{"formula": "ZrHf2GeO8", "sg": "I-42m", "xc": "HSE06", "volume per atom [Å^3/atom]": 11}
{"formula": "TaZnO4", "sg": "P-1", "xc": "r2SCAN+rVV10", "volume per atom [Å^3/atom]": 12}
{"formula": "ThCu2K2S4", "sg": "C2/m", "xc": "HSE06", "volume per atom [Å^3/atom]": 23}
{"formula": "SrCu3O4", "sg": "Cmmm", "xc": "r2SCAN", "volume per atom [Å^3/atom]": 13}
{"formula": "AlTmSi", "sg": "Cmcm", "xc": "r2SCAN", "volume per atom [Å^3/atom]": 19}
{"formula": "Cu3POSe3", "sg": "Cm", "xc": "HSE06", "volume per atom [Å^3/atom]": 19}
{"formula": "Nb6RbSe8", "sg": "P-3", "xc": "r2SCAN+rVV10", "volume per atom [Å^3/atom]": 21}
{"formula": "RbTbO2", "sg": "R-3m", "xc": "r2SCAN", "volume per atom [Å^3/atom]": 17}
{"formula": "IrZr23N12", "sg": "Pmm2", "xc": "r2SCAN", "volume per atom [Å^3/atom]": 16}
{"formula": "CuPtPd6", "sg": "Fm-3m", "xc": "r2SCAN", "volume per atom [Å^3/atom]": 15}
{"formula": "CaCu4Ga2", "sg": "I4/mmm", "xc": "r2SCAN", "volume per atom [Å^3/atom]": 15}
{"formula": "Bi2Sb2Te3Se3", "sg": "R3m", "xc": "r2SCAN+D4", "volume per atom [Å^3/atom]": 31}